First-principles data

[r²SCAN] RuAl intermetallic [Pm-3m], Cu_Ru-N_i pair, CsCl type structure, 108-site supercell, 4.69 Å apart, sharing 1 host neighbour, N beside 2 Al and 4 Ru: nearest N–Al separation = 1.82 Å